DFT results

atomic N adsorbed on β-Si3N4(0001) with 6.0 Si-H and 6.0 NH per nm² (coverage 0.67 per nm², reacted: NH (with H from the surface, on Si)) was studied in ωB97M-V//r2SCAN+rVV10 (remark: not checked against measurements; other products may be lower), where its reactive adsorption energy relative to the gas-phase molecule (negative = exothermic) equals -3.83 eV.

Within r2SCAN+rVV10, AsH3 on unpassivated, bare Ta(110) (coverage 0.81 per nm², reacted: split into As (on Ta) and 3 × H (on Ta), 3 As-H bonds opened) (remark: this method missed its lab check) is found to have a reactive adsorption energy relative to the gas-phase molecule (negative = exothermic) of -6.41 eV.